{"formula": "CuNb2CS2", "sg": "P3m1", "xc": "r2SCAN", "spread of the SC gap Δ(k) over the FS (r2SCAN, incl. any SOC correction) [%]": 20, "clean-limit λL (r2SCAN, SOC-corrected where applicable) [nm]": 66, "intrinsic coherence length ξ0 (r²SCAN, SOC-corrected where applicable) [nm]": 150, "λep⟨(ħω)²⟩ in r²SCAN, including any correction for spin–orbit coupling [meV²]": 406, "logarithmic average phonon frequency ω_log [meV]": 18.4}